Formula; Space group; Method; Remark; Mixing energy relative to KSnS3 and KSnSe3 in the P-1 structure [meV per atom]
KSnSe2S; P-1; GGA-PBEsol; doubtful: the cell and its end members may not have kept one structure; 11.50